{"compound": "HfZr4Zn", "space_group": "#123", "method": "PBEsol", "stiffness matrix element C33 [GPa]": 127.4, "stiffness matrix element C44 [GPa]": 49.34, "Poisson's ratio (Voigt–Reuss–Hill average)": 0.351, "longitudinal sound speed in the polycrystalline material [km/s]": 4.262, "vt (polycrystal) [km/s]": 2.042, "elastic-constant Debye temperature TD [K]": 248.8}
{"compound": "KNbSe2", "space_group": "#194", "method": "SG4", "stiffness matrix element C33 [GPa]": 132.2, "stiffness matrix element C44 [GPa]": 39.21, "Poisson's ratio (Voigt–Reuss–Hill average)": 0.235, "longitudinal sound speed in the polycrystalline material [km/s]": 4.677, "vt (polycrystal) [km/s]": 2.753, "elastic-constant Debye temperature TD [K]": 323.6}
{"compound": "ZrTi4N5", "space_group": "#139", "method": "r2SCAN", "stiffness matrix element C33 [GPa]": 554.8, "stiffness matrix element C44 [GPa]": 161.4, "Poisson's ratio (Voigt–Reuss–Hill average)": 0.230, "longitudinal sound speed in the polycrystalline material [km/s]": 9.514, "vt (polycrystal) [km/s]": 5.634, "elastic-constant Debye temperature TD [K]": 859.6}
{"compound": "TiV5Cr2", "space_group": "#139", "method": "PBEsol", "stiffness matrix element C33 [GPa]": 298.0, "stiffness matrix element C44 [GPa]": 21.93, "Poisson's ratio (Voigt–Reuss–Hill average)": 0.412, "longitudinal sound speed in the polycrystalline material [km/s]": 6.146, "vt (polycrystal) [km/s]": 2.377, "elastic-constant Debye temperature TD [K]": 343.3}